formula	symmetry	functional	result
CaLaPt2In4	Amm2, No. 38	r2SCAN	abs(C_Q) for La 61.7 MHz; highest ν_NQR(La) 13.1 MHz
NiPd2Te2	Ibam, No. 72	r2SCAN	abs(C_Q) for Pd 46.3 MHz; highest ν_NQR(Pd) 12.3 MHz; V_zz at the Te nucleus -4.23 ×10²¹ V/m²; η_Q(Te) 0.53
LaPdGe3	I4mm, No. 107	r2SCAN	abs(C_Q) for Pd 29.4 MHz; highest ν_NQR(Pd) 8.83 MHz
ScOBr	Pmmn, No. 59	r2SCAN+rVV10	abs(C_Q) for O 0.157 MHz; highest ν_NQR(O) 0.042 MHz; V_zz at the Br nucleus -7.45 ×10²¹ V/m²; η_Q(Br) 0.06; abs(C_Q) for Br 55.6 MHz; highest ν_NQR(Br) 27.8 MHz
K2ZnSnTe4	I-42m, No. 121	r2SCAN+rVV10	abs(C_Q) for Zn 1.54 MHz; highest ν_NQR(Zn) 0.462 MHz; V_zz at the Sn nucleus -1.71 ×10²¹ V/m²; η_Q(Sn) 0.00; V_zz at the Te nucleus 46.2 ×10²¹ V/m²; η_Q(Te) 0.66
BaPd	Pnma, No. 62	r2SCAN	abs(C_Q) for Pd 115 MHz; highest ν_NQR(Pd) 33.1 MHz
LaMg5Ge2	Immm	r2SCAN	abs(C_Q) for Ge 24.4 MHz; highest ν_NQR(Ge) 4.05 MHz
BaPdSb	I4_1md, No. 109	r2SCAN+rVV10	abs(C_Q) for Pd 157 MHz; highest ν_NQR(Pd) 47.1 MHz; V_zz at the Sb nucleus -8.28 ×10²¹ V/m²; η_Q(Sb) 0.33; abs(C_Q) for Sb 109 MHz; highest ν_NQR(Sb) 31.9 MHz
BiGa2OF7	Imm2, No. 44	r2SCAN	abs(C_Q) for Ga 25.3 MHz; highest ν_NQR(Ga) 13.3 MHz; V_zz at the O nucleus -10.4 ×10²¹ V/m²; η_Q(O) 0.19; abs(C_Q) for O 6.42 MHz; highest ν_NQR(O) 1.91 MHz
Th2AlH4	I4/mcm, No. 140	r2SCAN	abs(C_Q) for Al 8.88 MHz; highest ν_NQR(Al) 2.66 MHz; V_zz at the H nucleus 0.28 ×10²¹ V/m²; η_Q(H) 0.73; abs(C_Q) for H 0.019 MHz; highest ν_NQR(H) 0.018 MHz
Ba2Cu2PaS5	C2/m, No. 12	r2SCAN	abs(C_Q) for Cu 12.7 MHz; highest ν_NQR(Cu) 6.51 MHz
V2MnFe	P4/mmm, No. 123	r2SCAN	abs(C_Q) for Mn 4.33 MHz; highest ν_NQR(Mn) 1.30 MHz; V_zz at the Fe nucleus 0.77 ×10²¹ V/m²; η_Q(Fe) 0.00